Simulation summary

Q: What does DFT-HSE06 give for V$_{O}$-Sn$_{Si}$ in α-quartz silica (P3$_2$21) (total spin moment of 0 μB in the +2 charge state and 1 μB in the +1 charge state) (remark: it has rearranged away from the named sites; one charge is never the lowest (negative U); an unsure charge correction; such values missed their lab check)?
A: The Franck–Condon shift d$_{FC}$ in charge state +2, from the geometry of charge state +1 is 1.98 eV and the Franck–Condon shift d$_{FC}$ in charge state +1, from the geometry of charge state +2 is 2.99 eV.

Task: estimate the ωB97X-D3(BJ) result for gaseous AlH2(SMe) (name: dihydrido(methanethiolato)aluminium).
Answer: Al(center)–H(ligand) distance 1.577 Å, Al–S distance 2.161 Å, H-Al-H bond angle 125 ° and H–Al–S valence angle 118 °

Q: What does ωB97M-V//PBE0-D3(BJ) give for the gas-phase reaction NHCHCHNH → NHCHCNH + H (remark: not checked against measurements)?
A: The ΔH$_{rxn}$ at 298 K is 395.3 kJ/mol.

Q: What does r2SCAN-D4//ωB97X-D3(BJ) give for gaseous Ta(NEtMe) (name: (ethylmethylamido)tantalum) (remark: not checked against measurements; a ground state's spin is unsure)?
A: The adiabatic ionization energy (AIE) including structural rearrangement of the cation is 6.25 eV.

Task: estimate the DFT-HSE06 result for interstitial Ir in α-Al2O3 (R-3c) (net spin 1 μB at charge 0 and 0 μB at charge -1, in a metastable form at charge 0) (remark: one charge is never the lowest (negative U); such values missed their lab check).
Answer: emission FWHM at 0 K for electron capture in charge state 0 0.56 eV and FWHM at 0 K of the luminescence from hole capture by a centre of charge -1 0.60 eV

Task: estimate the HSE06 on r2SCAN+rVV10 geometries result for GaN with dual cation substitution by Ca (25%) and Ta (12.5%) in the layered-hexagonal (h-BN-type) phase, layers held planar (σ = 0, single SQS configuration, Ga$_{30}$Ca$_{12}$Ta$_6$N$_{48}$) (remark: not checked against measurements).
Answer: ΔE vs. wurtzite (B4) 232.8 meV per formula unit

Q: What does DFT-r2SCAN give for an In atom (neighbours O at 2.04, 2.09, 2.10, 2.18 and 2.26 Å; nearest metal In at 3.13 Å; 4.93 Å from the defect) at an O vacancy (charge +1; the missing O was bonded to 2 Ga and 1 Zn; nearest metals Ga at 1.8 Å, Ga at 2.0 Å, Zn at 2.5 Å, Zn at 3.1 Å and In at 3.3 Å) in amorphous InGaZnO4 (cooled at 270 K/ps) (remark: a learned potential made the glass; this form is never the stable one in HSE06)?
A: The s-like net spin within the atom's PAW radius is 0.002 electrons, the p component of the local spin magnetization in the PAW sphere is 0.002 electrons and the n$_d$↑ − n$_d$↓ in the atom's PAW sphere is 0.001 electrons.

Q: What does transition-state theory on PBE0-D3(BJ) give for the gas-phase reaction Sb(OiPr)3 → SbH(OiPr)2 + Me2CO (remark: not checked against measurements)?
A: The log10 k∞ (s⁻¹) at 200 °C is -4.7, the log10 k∞ (s⁻¹) at 300 °C is -1.5 and the log10 k∞ (s⁻¹) at 400 °C is 0.7.

Task: estimate the B2GP-PLYP-D3(BJ)//ωB97X-D3(BJ) result for the gas-phase dissociative electron attachment e⁻ + Ga(NMe2)3 → Ga(NMe2)2⁻ + NMe2 (remark: not checked against measurements).
Answer: 0 K thermochemical threshold energy 1.64 eV

Task: estimate the DFT-HSE06 result for an O atom (bonded to 3 Hf at 2.04 to 2.14 Å; 6.1 Å into the amorphous HfO2 from the interface) in a stack of HfO$_2$ on the Ga-terminated (001) face of GaAs (remark: one small model of the interface).
Answer: ground-state intrinsic atomic orbital (IAO) charge on the oxygen atom -0.77 e

Task: estimate the B2GP-PLYP-D3(BJ)//ωB97X-D3(BJ) result for the gas-phase dissociative ionization e⁻ + SiH(OEt)2 → SiH(OEt) + OEt⁺ (rearranged) + 2 e⁻ (remark: not checked against measurements).
Answer: 0 K thermochemical threshold energy 9.65 eV

Task: estimate the r2SCAN ΔSCF on r2SCAN+rVV10 geometries result for a surface Mo atom (bonded to 10 Mo, and to Cl of the adsorbate; level with the adsorbate-free surface's top heavy atom; one of 7 alike) beside the adsorbed product of the step WCl5 → WCl4* + Cl* on clean (110) surface of molybdenum (at a coverage of 0.89/nm²) (remark: its lab check passed, but had no case like this; the product may have lower forms).
Answer: Fermi-referenced Mo 3d5/2 XPS binding energy calibrated to a single measured peak 227.71 eV, Mo 3d5/2 core-level shift with respect to the substrate line -0.19 eV, initial-state Mo 3d5/2 chemical shift referenced to the substrate signal -0.05 eV and final-state (screening) contribution to the Mo 3d5/2 binding energy shift from the substrate line -0.14 eV

Task: estimate the PBEsol on r2SCAN geometries result for Na on Zr's site in ZrN (Fm-3m) (remark: not checked against measurements).
Answer: defect formation energy of dissolved Na, chemical potentials fixed by bulk Na and bulk Zr 2.59 eV

Q: What does DD-PBE0 on r2SCAN geometries give for an extra Ru atom in amorphous Si4O5N2 (mean over cells' lowest sites) (remark: not checked against measurements; a learned potential made the glass; this method may prefer other sites)?
A: The (+3/+2) CTL above the VBM is 0.83 eV and the (+2/+1) CTL above the VBM is 2.03 eV.

Q: What does RPBE on rescaled rev-vdW-DF2 geometries give for substitutional Si at the Al site 4.9 Å below the Al/Sc-terminated Al$_3$Sc(111) surface (remark: the same calculation in rev-vdW-DF2 missed its lab check on pure metals)?
A: The substitutional formation energy E$_{form}$ (Si supplied by solid silicon, Al removed to solid aluminum) is 0.15 eV.

Task: estimate the r2SCAN with HSE06 band edges result for Mn$_{i}$ in 4H-silicon carbide (remark: a lower state may be missing).
Answer: zero-phonon line (ZPL) for electron capture at q = +2 2.15 eV, reorganization energy for electron capture by the q = +2 defect 0.29 eV, average vibrational quantum for electron capture by a centre of charge +2 93 meV, lower bound on the Huang–Rhys factor S for electron capture in charge state +2 3.1, classical barrier for electron capture by multiphonon emission at a center of charge +2 2.99 eV and emission FWHM at 300 K for electron capture in charge state +2 0.40 eV